Relaxed structures from a DFT study of an adlayer of NH2 on Rh(100)

They can include metastable forms and reference structures, such as a clean host or a free molecule. Learned potentials proposed many of the starting structures, and made any amorphous part.

A slab (H2NRh80), relaxed in rev-vdW-DF2 with the first 48 atoms held:
83
Lattice="10.7803 0 0 0 10.7803 0 0 0 22.5" pbc="T T F"
Rh 0 0 6
Rh 2.695 0 6
Rh 5.39 0 6
Rh 8.085 0 6
Rh 0 2.695 6
Rh 2.695 2.695 6
Rh 5.39 2.695 6
Rh 8.085 2.695 6
Rh 0 5.39 6
Rh 2.695 5.39 6
Rh 5.39 5.39 6
Rh 8.085 5.39 6
Rh 0 8.085 6
Rh 2.695 8.085 6
Rh 5.39 8.085 6
Rh 8.085 8.085 6
Rh 1.347 1.347 7.906
Rh 4.043 1.347 7.906
Rh 6.738 1.347 7.906
Rh 9.433 1.347 7.906
Rh 1.347 4.043 7.906
Rh 4.043 4.043 7.906
Rh 6.738 4.043 7.906
Rh 9.433 4.043 7.906
Rh 1.347 6.738 7.906
Rh 4.043 6.738 7.906
Rh 6.738 6.738 7.906
Rh 9.433 6.738 7.906
Rh 1.347 9.433 7.906
Rh 4.043 9.433 7.906
Rh 6.738 9.433 7.906
Rh 9.433 9.433 7.906
Rh 0 0 9.811
Rh 2.695 0 9.811
Rh 5.39 0 9.811
Rh 8.085 0 9.811
Rh 0 2.695 9.811
Rh 2.695 2.695 9.811
Rh 5.39 2.695 9.811
Rh 8.085 2.695 9.811
Rh 0 5.39 9.811
Rh 2.695 5.39 9.811
Rh 5.39 5.39 9.811
Rh 8.085 5.39 9.811
Rh 0 8.085 9.811
Rh 2.695 8.085 9.811
Rh 5.39 8.085 9.811
Rh 8.085 8.085 9.811
Rh 1.343 1.346 11.726
Rh 4.042 1.349 11.729
Rh 6.743 1.346 11.726
Rh 9.433 1.347 11.731
Rh 1.343 4.044 11.726
Rh 4.043 4.041 11.729
Rh 6.743 4.044 11.726
Rh 9.433 4.043 11.731
Rh 1.355 6.745 11.741
Rh 4.043 6.734 11.74
Rh 6.729 6.746 11.742
Rh 9.432 6.741 11.739
Rh 1.355 9.425 11.74
Rh 4.043 9.437 11.741
Rh 6.73 9.425 11.741
Rh 9.433 9.429 11.738
Rh 2.688 0.019 13.545
Rh 5.397 0.019 13.544
Rh 2.689 5.372 13.545
Rh 5.397 5.371 13.545
Rh -0.001 0.003 13.556
Rh 8.086 0.003 13.556
Rh 0.002 2.695 13.554
Rh 2.694 2.695 13.552
Rh 5.391 2.695 13.551
Rh 8.084 2.695 13.554
Rh -0.001 5.388 13.556
Rh 8.086 5.388 13.556
Rh 0.004 8.085 13.559
Rh 8.082 8.085 13.559
Rh 2.667 8.086 13.655
Rh 5.42 8.085 13.658
N 4.043 8.079 15.175
H 4.04 7.238 15.76
H 4.041 8.914 15.768

A slab (H8N4Rh80), relaxed in rev-vdW-DF2 with the first 48 atoms held:
92
Lattice="10.7803 0 0 0 10.7803 0 0 0 22.5" pbc="T T F"
Rh 0 0 6
Rh 2.695 0 6
Rh 5.39 0 6
Rh 8.085 0 6
Rh 0 2.695 6
Rh 2.695 2.695 6
Rh 5.39 2.695 6
Rh 8.085 2.695 6
Rh 0 5.39 6
Rh 2.695 5.39 6
Rh 5.39 5.39 6
Rh 8.085 5.39 6
Rh 0 8.085 6
Rh 2.695 8.085 6
Rh 5.39 8.085 6
Rh 8.085 8.085 6
Rh 1.347 1.347 7.906
Rh 4.043 1.347 7.906
Rh 6.738 1.347 7.906
Rh 9.433 1.347 7.906
Rh 1.347 4.043 7.906
Rh 4.043 4.043 7.906
Rh 6.738 4.043 7.906
Rh 9.433 4.043 7.906
Rh 1.347 6.738 7.906
Rh 4.043 6.738 7.906
Rh 6.738 6.738 7.906
Rh 9.433 6.738 7.906
Rh 1.347 9.433 7.906
Rh 4.043 9.433 7.906
Rh 6.738 9.433 7.906
Rh 9.433 9.433 7.906
Rh 0 0 9.811
Rh 2.695 0 9.811
Rh 5.39 0 9.811
Rh 8.085 0 9.811
Rh 0 2.695 9.811
Rh 2.695 2.695 9.811
Rh 5.39 2.695 9.811
Rh 8.085 2.695 9.811
Rh 0 5.39 9.811
Rh 2.695 5.39 9.811
Rh 5.39 5.39 9.811
Rh 8.085 5.39 9.811
Rh 0 8.085 9.811
Rh 2.695 8.085 9.811
Rh 5.39 8.085 9.811
Rh 8.085 8.085 9.811
Rh 1.347 1.346 11.728
Rh 6.737 1.346 11.728
Rh 4.042 1.363 11.737
Rh 9.432 1.363 11.737
Rh 1.347 4.045 11.728
Rh 4.042 4.028 11.737
Rh 6.737 4.045 11.728
Rh 9.433 4.028 11.737
Rh 4.042 6.736 11.728
Rh 9.432 6.736 11.728
Rh 1.347 6.753 11.737
Rh 6.737 6.753 11.737
Rh 1.347 9.418 11.737
Rh 4.042 9.435 11.728
Rh 6.737 9.418 11.737
Rh 9.432 9.435 11.728
Rh 0 0 13.525
Rh 2.695 0 13.525
Rh 5.39 0 13.525
Rh 8.085 0 13.525
Rh 0 5.39 13.525
Rh 2.695 5.39 13.525
Rh 5.39 5.39 13.525
Rh 8.085 5.39 13.525
Rh 5.357 2.695 13.65
Rh 8.118 2.695 13.65
Rh 10.747 2.695 13.65
Rh 0.033 8.085 13.65
Rh 2.662 8.085 13.65
Rh 8.052 8.085 13.65
Rh 2.728 2.695 13.65
Rh 5.423 8.085 13.65
N 1.347 2.695 15.169
N 6.737 2.696 15.169
N 4.042 8.086 15.169
N 9.432 8.086 15.169
H 1.346 1.855 15.753
H 6.736 1.856 15.754
H 1.346 3.535 15.754
H 6.737 3.536 15.753
H 4.042 7.246 15.754
H 9.431 7.246 15.754
H 4.041 8.926 15.753
H 9.432 8.926 15.753

A slab (H8N4Rh80), relaxed in rev-vdW-DF2 with the first 48 atoms held:
92
Lattice="10.7803 0 0 0 10.7803 0 0 0 22.5" pbc="T T F"
Rh 0 0 6
Rh 2.695 0 6
Rh 5.39 0 6
Rh 8.085 0 6
Rh 0 2.695 6
Rh 2.695 2.695 6
Rh 5.39 2.695 6
Rh 8.085 2.695 6
Rh 0 5.39 6
Rh 2.695 5.39 6
Rh 5.39 5.39 6
Rh 8.085 5.39 6
Rh 0 8.085 6
Rh 2.695 8.085 6
Rh 5.39 8.085 6
Rh 8.085 8.085 6
Rh 1.347 1.347 7.906
Rh 4.043 1.347 7.906
Rh 6.738 1.347 7.906
Rh 9.433 1.347 7.906
Rh 1.347 4.043 7.906
Rh 4.043 4.043 7.906
Rh 6.738 4.043 7.906
Rh 9.433 4.043 7.906
Rh 1.347 6.738 7.906
Rh 4.043 6.738 7.906
Rh 6.738 6.738 7.906
Rh 9.433 6.738 7.906
Rh 1.347 9.433 7.906
Rh 4.043 9.433 7.906
Rh 6.738 9.433 7.906
Rh 9.433 9.433 7.906
Rh 0 0 9.811
Rh 2.695 0 9.811
Rh 5.39 0 9.811
Rh 8.085 0 9.811
Rh 0 2.695 9.811
Rh 2.695 2.695 9.811
Rh 5.39 2.695 9.811
Rh 8.085 2.695 9.811
Rh 0 5.39 9.811
Rh 2.695 5.39 9.811
Rh 5.39 5.39 9.811
Rh 8.085 5.39 9.811
Rh 0 8.085 9.811
Rh 2.695 8.085 9.811
Rh 5.39 8.085 9.811
Rh 8.085 8.085 9.811
Rh 4.043 1.349 11.734
Rh 9.433 1.349 11.733
Rh 1.347 1.36 11.731
Rh 6.737 1.36 11.731
Rh 1.347 4.031 11.731
Rh 4.043 4.042 11.734
Rh 6.737 4.031 11.731
Rh 9.433 4.042 11.734
Rh 4.043 6.739 11.734
Rh 9.433 6.739 11.734
Rh 1.347 6.75 11.731
Rh 6.738 6.75 11.731
Rh 1.347 9.422 11.73
Rh 4.043 9.432 11.734
Rh 6.738 9.421 11.731
Rh 9.433 9.432 11.734
Rh 0.01 0.001 13.525
Rh 2.685 0.001 13.525
Rh 5.4 0.001 13.525
Rh 8.075 0.001 13.525
Rh 0.01 5.391 13.525
Rh 2.685 5.391 13.525
Rh 5.4 5.391 13.525
Rh 8.075 5.391 13.525
Rh 0.037 2.696 13.651
Rh 2.658 2.696 13.65
Rh 5.427 2.696 13.651
Rh 8.048 2.696 13.65
Rh 0.037 8.086 13.651
Rh 2.658 8.086 13.65
Rh 5.427 8.086 13.651
Rh 8.048 8.086 13.651
N 4.042 2.699 15.168
N 9.432 2.699 15.168
N 4.042 8.089 15.168
N 9.433 8.089 15.168
H 4.042 1.861 15.755
H 9.431 1.86 15.755
H 4.042 3.54 15.751
H 9.432 3.539 15.752
H 4.042 7.251 15.755
H 9.432 7.251 15.755
H 4.042 8.931 15.75
H 9.432 8.93 15.751

A slab (H8N4Rh80), relaxed in rev-vdW-DF2 with the first 48 atoms held:
92
Lattice="10.7803 0 0 0 10.7803 0 0 0 22.5" pbc="T T F"
Rh 0 0 6
Rh 2.695 0 6
Rh 5.39 0 6
Rh 8.085 0 6
Rh 0 2.695 6
Rh 2.695 2.695 6
Rh 5.39 2.695 6
Rh 8.085 2.695 6
Rh 0 5.39 6
Rh 2.695 5.39 6
Rh 5.39 5.39 6
Rh 8.085 5.39 6
Rh 0 8.085 6
Rh 2.695 8.085 6
Rh 5.39 8.085 6
Rh 8.085 8.085 6
Rh 1.347 1.347 7.906
Rh 4.043 1.347 7.906
Rh 6.738 1.347 7.906
Rh 9.433 1.347 7.906
Rh 1.347 4.043 7.906
Rh 4.043 4.043 7.906
Rh 6.738 4.043 7.906
Rh 9.433 4.043 7.906
Rh 1.347 6.738 7.906
Rh 4.043 6.738 7.906
Rh 6.738 6.738 7.906
Rh 9.433 6.738 7.906
Rh 1.347 9.433 7.906
Rh 4.043 9.433 7.906
Rh 6.738 9.433 7.906
Rh 9.433 9.433 7.906
Rh 0 0 9.811
Rh 2.695 0 9.811
Rh 5.39 0 9.811
Rh 8.085 0 9.811
Rh 0 2.695 9.811
Rh 2.695 2.695 9.811
Rh 5.39 2.695 9.811
Rh 8.085 2.695 9.811
Rh 0 5.39 9.811
Rh 2.695 5.39 9.811
Rh 5.39 5.39 9.811
Rh 8.085 5.39 9.811
Rh 0 8.085 9.811
Rh 2.695 8.085 9.811
Rh 5.39 8.085 9.811
Rh 8.085 8.085 9.811
Rh 4.042 1.349 11.733
Rh 6.737 1.339 11.73
Rh 9.433 1.349 11.733
Rh 1.348 1.354 11.727
Rh 1.348 4.043 11.716
Rh 4.056 4.033 11.724
Rh 6.737 4.046 11.723
Rh 9.419 4.032 11.724
Rh 1.348 6.748 11.734
Rh 4.043 6.737 11.727
Rh 9.432 6.737 11.727
Rh 6.737 6.753 11.737
Rh 1.348 9.416 11.746
Rh 4.028 9.441 11.738
Rh 6.738 9.42 11.745
Rh 9.447 9.441 11.738
Rh 2.704 2.714 13.536
Rh 10.772 2.714 13.536
Rh 0.006 5.374 13.532
Rh 2.689 5.374 13.532
Rh 5.39 5.39 13.524
Rh 8.086 5.389 13.524
Rh 5.386 10.779 13.53
Rh 8.089 10.779 13.53
Rh 2.719 0.025 13.635
Rh 10.756 0.024 13.635
Rh 5.363 2.694 13.642
Rh 8.113 2.694 13.643
Rh 0.026 8.062 13.642
Rh 2.669 8.062 13.642
Rh 8.052 8.082 13.65
Rh 5.424 8.082 13.65
N 1.347 0.044 15.169
N 6.737 2.688 15.166
N 4.043 8.066 15.171
N 9.433 8.065 15.171
H 6.738 1.845 15.748
H 1.347 0.887 15.75
H 6.738 3.526 15.754
H 4.052 7.226 15.756
H 9.424 7.224 15.754
H 4.054 8.908 15.754
H 9.421 8.905 15.755
H 1.347 9.983 15.755

A slab (H8N4Rh80), relaxed in rev-vdW-DF2 with the first 48 atoms held:
92
Lattice="10.7803 0 0 0 10.7803 0 0 0 22.5" pbc="T T F"
Rh 0 0 6
Rh 2.695 0 6
Rh 5.39 0 6
Rh 8.085 0 6
Rh 0 2.695 6
Rh 2.695 2.695 6
Rh 5.39 2.695 6
Rh 8.085 2.695 6
Rh 0 5.39 6
Rh 2.695 5.39 6
Rh 5.39 5.39 6
Rh 8.085 5.39 6
Rh 0 8.085 6
Rh 2.695 8.085 6
Rh 5.39 8.085 6
Rh 8.085 8.085 6
Rh 1.347 1.347 7.906
Rh 4.043 1.347 7.906
Rh 6.738 1.347 7.906
Rh 9.433 1.347 7.906
Rh 1.347 4.043 7.906
Rh 4.043 4.043 7.906
Rh 6.738 4.043 7.906
Rh 9.433 4.043 7.906
Rh 1.347 6.738 7.906
Rh 4.043 6.738 7.906
Rh 6.738 6.738 7.906
Rh 9.433 6.738 7.906
Rh 1.347 9.433 7.906
Rh 4.043 9.433 7.906
Rh 6.738 9.433 7.906
Rh 9.433 9.433 7.906
Rh 0 0 9.811
Rh 2.695 0 9.811
Rh 5.39 0 9.811
Rh 8.085 0 9.811
Rh 0 2.695 9.811
Rh 2.695 2.695 9.811
Rh 5.39 2.695 9.811
Rh 8.085 2.695 9.811
Rh 0 5.39 9.811
Rh 2.695 5.39 9.811
Rh 5.39 5.39 9.811
Rh 8.085 5.39 9.811
Rh 0 8.085 9.811
Rh 2.695 8.085 9.811
Rh 5.39 8.085 9.811
Rh 8.085 8.085 9.811
Rh 9.433 1.339 11.717
Rh 1.345 1.366 11.741
Rh 4.036 1.357 11.726
Rh 6.744 1.35 11.723
Rh 1.337 4.035 11.738
Rh 4.047 4.042 11.727
Rh 6.747 4.034 11.726
Rh 9.432 4.048 11.721
Rh 1.361 6.727 11.739
Rh 4.035 6.742 11.748
Rh 6.732 6.741 11.726
Rh 9.435 6.759 11.734
Rh 1.355 9.435 11.739
Rh 4.04 9.42 11.744
Rh 6.732 9.434 11.732
Rh 9.434 9.419 11.738
Rh 2.701 0.021 13.542
Rh 5.386 0.017 13.538
Rh 8.083 0.002 13.525
Rh 10.778 0.001 13.527
Rh 5.411 2.69 13.539
Rh 5.404 5.379 13.529
Rh 8.085 5.392 13.522
Rh 10.765 5.396 13.52
Rh 0.002 2.69 13.632
Rh 2.697 2.663 13.64
Rh 8.053 2.694 13.64
Rh 2.704 5.394 13.634
Rh 2.727 8.084 13.649
Rh 5.361 8.084 13.649
Rh 8.119 8.085 13.65
Rh 10.747 8.086 13.652
N 9.418 2.697 15.172
N 2.716 4.03 15.175
N 1.346 8.114 15.172
N 6.74 8.097 15.171
H 1.351 8.963 15.744
H 9.414 1.857 15.757
H 9.395 3.538 15.755
H 1.881 4.006 15.767
H 3.561 4.02 15.753
H 1.35 7.284 15.77
H 6.741 7.261 15.762
H 6.737 8.941 15.75

A slab (H12N6Rh80), relaxed in rev-vdW-DF2 with the first 48 atoms held:
98
Lattice="10.7803 0 0 0 10.7803 0 0 0 22.5" pbc="T T F"
Rh 0 0 6
Rh 2.695 0 6
Rh 5.39 0 6
Rh 8.085 0 6
Rh 0 2.695 6
Rh 2.695 2.695 6
Rh 5.39 2.695 6
Rh 8.085 2.695 6
Rh 0 5.39 6
Rh 2.695 5.39 6
Rh 5.39 5.39 6
Rh 8.085 5.39 6
Rh 0 8.085 6
Rh 2.695 8.085 6
Rh 5.39 8.085 6
Rh 8.085 8.085 6
Rh 1.347 1.347 7.906
Rh 4.043 1.347 7.906
Rh 6.738 1.347 7.906
Rh 9.433 1.347 7.906
Rh 1.347 4.043 7.906
Rh 4.043 4.043 7.906
Rh 6.738 4.043 7.906
Rh 9.433 4.043 7.906
Rh 1.347 6.738 7.906
Rh 4.043 6.738 7.906
Rh 6.738 6.738 7.906
Rh 9.433 6.738 7.906
Rh 1.347 9.433 7.906
Rh 4.043 9.433 7.906
Rh 6.738 9.433 7.906
Rh 9.433 9.433 7.906
Rh 0 0 9.811
Rh 2.695 0 9.811
Rh 5.39 0 9.811
Rh 8.085 0 9.811
Rh 0 2.695 9.811
Rh 2.695 2.695 9.811
Rh 5.39 2.695 9.811
Rh 8.085 2.695 9.811
Rh 0 5.39 9.811
Rh 2.695 5.39 9.811
Rh 5.39 5.39 9.811
Rh 8.085 5.39 9.811
Rh 0 8.085 9.811
Rh 2.695 8.085 9.811
Rh 5.39 8.085 9.811
Rh 8.085 8.085 9.811
Rh 4.042 1.336 11.741
Rh 9.433 1.336 11.741
Rh 1.347 1.361 11.734
Rh 6.737 1.36 11.735
Rh 1.347 4.034 11.721
Rh 4.043 4.041 11.716
Rh 6.737 4.033 11.721
Rh 9.432 4.041 11.716
Rh 1.347 6.747 11.721
Rh 4.043 6.74 11.716
Rh 6.737 6.748 11.721
Rh 9.432 6.74 11.716
Rh 1.347 9.42 11.734
Rh 4.042 9.445 11.741
Rh 6.738 9.421 11.735
Rh 9.433 9.445 11.742
Rh 0.009 5.391 13.512
Rh 2.686 5.39 13.512
Rh 5.4 5.39 13.512
Rh 8.075 5.39 13.512
Rh 2.716 0 13.625
Rh 5.367 0 13.624
Rh 8.107 0 13.625
Rh 10.757 0 13.625
Rh 0.029 2.72 13.631
Rh 2.665 2.72 13.631
Rh 5.419 2.72 13.631
Rh 8.055 2.72 13.63
Rh 0.029 8.061 13.631
Rh 2.665 8.061 13.631
Rh 5.419 8.061 13.631
Rh 8.055 8.061 13.631
N 1.347 0 15.17
N 6.736 0 15.171
N 4.042 2.726 15.163
N 9.432 2.727 15.163
N 4.042 8.055 15.163
N 9.432 8.054 15.163
H 6.735 0.845 15.749
H 4.041 1.882 15.742
H 9.431 1.884 15.743
H 4.042 3.566 15.747
H 9.431 3.568 15.746
H 4.042 7.216 15.748
H 9.431 7.215 15.747
H 4.041 8.901 15.741
H 9.431 8.899 15.742
H 1.346 9.936 15.75
H 6.736 9.936 15.749
H 1.346 0.844 15.75

A slab (H12N6Rh80), relaxed in rev-vdW-DF2 with the first 48 atoms held:
98
Lattice="10.7803 0 0 0 10.7803 0 0 0 22.5" pbc="T T F"
Rh 0 0 6
Rh 2.695 0 6
Rh 5.39 0 6
Rh 8.085 0 6
Rh 0 2.695 6
Rh 2.695 2.695 6
Rh 5.39 2.695 6
Rh 8.085 2.695 6
Rh 0 5.39 6
Rh 2.695 5.39 6
Rh 5.39 5.39 6
Rh 8.085 5.39 6
Rh 0 8.085 6
Rh 2.695 8.085 6
Rh 5.39 8.085 6
Rh 8.085 8.085 6
Rh 1.347 1.347 7.906
Rh 4.043 1.347 7.906
Rh 6.738 1.347 7.906
Rh 9.433 1.347 7.906
Rh 1.347 4.043 7.906
Rh 4.043 4.043 7.906
Rh 6.738 4.043 7.906
Rh 9.433 4.043 7.906
Rh 1.347 6.738 7.906
Rh 4.043 6.738 7.906
Rh 6.738 6.738 7.906
Rh 9.433 6.738 7.906
Rh 1.347 9.433 7.906
Rh 4.043 9.433 7.906
Rh 6.738 9.433 7.906
Rh 9.433 9.433 7.906
Rh 0 0 9.811
Rh 2.695 0 9.811
Rh 5.39 0 9.811
Rh 8.085 0 9.811
Rh 0 2.695 9.811
Rh 2.695 2.695 9.811
Rh 5.39 2.695 9.811
Rh 8.085 2.695 9.811
Rh 0 5.39 9.811
Rh 2.695 5.39 9.811
Rh 5.39 5.39 9.811
Rh 8.085 5.39 9.811
Rh 0 8.085 9.811
Rh 2.695 8.085 9.811
Rh 5.39 8.085 9.811
Rh 8.085 8.085 9.811
Rh 1.341 4.034 11.735
Rh 4.048 4.045 11.72
Rh 6.731 4.034 11.735
Rh 9.438 4.045 11.72
Rh 1.348 6.734 11.712
Rh 4.042 6.741 11.712
Rh 6.739 6.734 11.712
Rh 9.432 6.741 11.712
Rh 1.342 9.43 11.72
Rh 4.049 9.442 11.735
Rh 6.732 9.43 11.72
Rh 9.439 9.441 11.735
Rh 4.044 1.334 11.752
Rh 9.434 1.334 11.752
Rh 1.346 1.361 11.752
Rh 6.736 1.361 11.752
Rh 2.692 5.396 13.508
Rh 8.082 5.396 13.508
Rh 2.698 8.079 13.508
Rh 8.088 8.079 13.508
Rh 0.027 2.722 13.635
Rh 2.671 2.721 13.635
Rh 5.417 2.722 13.635
Rh 8.061 2.721 13.635
Rh 0.005 5.381 13.62
Rh 5.395 5.381 13.62
Rh 5.385 8.094 13.62
Rh 10.775 8.095 13.62
Rh 2.72 10.755 13.635
Rh 5.363 10.754 13.635
Rh 8.11 10.755 13.635
Rh 10.753 10.754 13.635
N 1.349 -0.001 15.172
N 6.739 -0.001 15.172
N 4.041 2.696 15.172
N 9.431 2.696 15.172
N 0 6.738 15.168
N 5.389 6.738 15.168
H 1.347 0.855 15.735
H 6.737 0.854 15.735
H 4.043 1.841 15.735
H 9.433 1.841 15.735
H 4.547 6.754 15.749
H 9.938 6.754 15.75
H 4.046 3.526 15.771
H 9.437 3.526 15.77
H 0.841 6.721 15.75
H 6.231 6.721 15.75
H 1.344 9.95 15.771
H 6.734 9.95 15.77

A slab (H12N6Rh80), relaxed in rev-vdW-DF2 with the first 48 atoms held:
98
Lattice="10.7803 0 0 0 10.7803 0 0 0 22.5" pbc="T T F"
Rh 0 0 6
Rh 2.695 0 6
Rh 5.39 0 6
Rh 8.085 0 6
Rh 0 2.695 6
Rh 2.695 2.695 6
Rh 5.39 2.695 6
Rh 8.085 2.695 6
Rh 0 5.39 6
Rh 2.695 5.39 6
Rh 5.39 5.39 6
Rh 8.085 5.39 6
Rh 0 8.085 6
Rh 2.695 8.085 6
Rh 5.39 8.085 6
Rh 8.085 8.085 6
Rh 1.347 1.347 7.906
Rh 4.043 1.347 7.906
Rh 6.738 1.347 7.906
Rh 9.433 1.347 7.906
Rh 1.347 4.043 7.906
Rh 4.043 4.043 7.906
Rh 6.738 4.043 7.906
Rh 9.433 4.043 7.906
Rh 1.347 6.738 7.906
Rh 4.043 6.738 7.906
Rh 6.738 6.738 7.906
Rh 9.433 6.738 7.906
Rh 1.347 9.433 7.906
Rh 4.043 9.433 7.906
Rh 6.738 9.433 7.906
Rh 9.433 9.433 7.906
Rh 0 0 9.811
Rh 2.695 0 9.811
Rh 5.39 0 9.811
Rh 8.085 0 9.811
Rh 0 2.695 9.811
Rh 2.695 2.695 9.811
Rh 5.39 2.695 9.811
Rh 8.085 2.695 9.811
Rh 0 5.39 9.811
Rh 2.695 5.39 9.811
Rh 5.39 5.39 9.811
Rh 8.085 5.39 9.811
Rh 0 8.085 9.811
Rh 2.695 8.085 9.811
Rh 5.39 8.085 9.811
Rh 8.085 8.085 9.811
Rh 4.047 1.343 11.729
Rh 9.428 1.343 11.729
Rh 1.348 1.356 11.729
Rh 6.738 1.36 11.727
Rh 1.347 4.034 11.729
Rh 4.047 4.047 11.729
Rh 6.738 4.03 11.727
Rh 9.428 4.047 11.729
Rh 1.348 6.746 11.729
Rh 4.047 6.733 11.729
Rh 9.428 6.733 11.729
Rh 6.738 6.75 11.727
Rh 1.347 9.424 11.729
Rh 4.047 9.437 11.729
Rh 6.738 9.42 11.727
Rh 9.428 9.437 11.729
Rh 0.008 0 13.522
Rh 2.687 0 13.522
Rh 0.008 5.39 13.522
Rh 2.687 5.39 13.522
Rh 5.367 0 13.612
Rh 8.108 0 13.612
Rh 0.04 2.695 13.643
Rh 2.655 2.695 13.643
Rh 5.409 2.695 13.618
Rh 8.067 2.695 13.618
Rh 5.367 5.39 13.612
Rh 8.108 5.39 13.612
Rh 0.04 8.085 13.643
Rh 2.655 8.085 13.643
Rh 5.409 8.085 13.618
Rh 8.067 8.085 13.618
N 6.738 0 15.16
N 4.043 2.695 15.164
N 9.432 2.695 15.164
N 6.738 5.39 15.16
N 4.043 8.085 15.164
N 9.432 8.085 15.164
H 6.738 0.843 15.74
H 4.019 1.853 15.745
H 9.456 1.852 15.744
H 4.019 3.538 15.745
H 9.456 3.537 15.745
H 6.738 4.546 15.739
H 6.738 6.234 15.74
H 4.019 7.243 15.744
H 9.456 7.242 15.744
H 4.019 8.928 15.745
H 9.456 8.927 15.745
H 6.738 9.936 15.739

A slab (H12N6Rh80), relaxed in rev-vdW-DF2 with the first 48 atoms held:
98
Lattice="10.7803 0 0 0 10.7803 0 0 0 22.5" pbc="T T F"
Rh 0 0 6
Rh 2.695 0 6
Rh 5.39 0 6
Rh 8.085 0 6
Rh 0 2.695 6
Rh 2.695 2.695 6
Rh 5.39 2.695 6
Rh 8.085 2.695 6
Rh 0 5.39 6
Rh 2.695 5.39 6
Rh 5.39 5.39 6
Rh 8.085 5.39 6
Rh 0 8.085 6
Rh 2.695 8.085 6
Rh 5.39 8.085 6
Rh 8.085 8.085 6
Rh 1.347 1.347 7.906
Rh 4.043 1.347 7.906
Rh 6.738 1.347 7.906
Rh 9.433 1.347 7.906
Rh 1.347 4.043 7.906
Rh 4.043 4.043 7.906
Rh 6.738 4.043 7.906
Rh 9.433 4.043 7.906
Rh 1.347 6.738 7.906
Rh 4.043 6.738 7.906
Rh 6.738 6.738 7.906
Rh 9.433 6.738 7.906
Rh 1.347 9.433 7.906
Rh 4.043 9.433 7.906
Rh 6.738 9.433 7.906
Rh 9.433 9.433 7.906
Rh 0 0 9.811
Rh 2.695 0 9.811
Rh 5.39 0 9.811
Rh 8.085 0 9.811
Rh 0 2.695 9.811
Rh 2.695 2.695 9.811
Rh 5.39 2.695 9.811
Rh 8.085 2.695 9.811
Rh 0 5.39 9.811
Rh 2.695 5.39 9.811
Rh 5.39 5.39 9.811
Rh 8.085 5.39 9.811
Rh 0 8.085 9.811
Rh 2.695 8.085 9.811
Rh 5.39 8.085 9.811
Rh 8.085 8.085 9.811
Rh 1.353 1.337 11.739
Rh 6.731 1.333 11.746
Rh 9.432 1.357 11.742
Rh 1.339 4.044 11.72
Rh 4.051 4.044 11.745
Rh 9.431 4.022 11.732
Rh 6.741 4.059 11.736
Rh 1.338 6.735 11.71
Rh 4.039 6.733 11.718
Rh 6.748 6.734 11.721
Rh 9.434 6.737 11.71
Rh 4.047 9.425 11.723
Rh 6.723 9.434 11.734
Rh 9.431 9.439 11.711
Rh 1.354 9.45 11.72
Rh 4.045 1.363 11.75
Rh 2.678 5.404 13.523
Rh 0.011 8.088 13.509
Rh 2.674 8.075 13.517
Rh 8.091 8.09 13.508
Rh 2.721 2.721 13.633
Rh 5.363 2.717 13.634
Rh 8.107 2.694 13.626
Rh 10.76 2.697 13.624
Rh 0.032 5.415 13.622
Rh 5.385 5.382 13.62
Rh 8.083 5.407 13.614
Rh 5.393 8.092 13.621
Rh 0.029 10.755 13.63
Rh 2.666 10.757 13.635
Rh 5.417 10.755 13.634
Rh 8.059 10.753 13.63
N 1.345 2.704 15.17
N 6.742 2.687 15.171
N 9.447 5.426 15.164
N 5.357 6.74 15.171
N 4.039 10.772 15.169
N 9.434 10.758 15.164
H 4.041 0.845 15.736
H 9.433 0.825 15.738
H 6.728 1.835 15.74
H 1.358 1.857 15.745
H 9.449 4.583 15.745
H 9.468 6.267 15.745
H 4.506 6.72 15.738
H 1.355 3.544 15.755
H 6.728 3.521 15.764
H 6.189 6.755 15.768
H 4.04 9.941 15.765
H 9.439 9.921 15.754
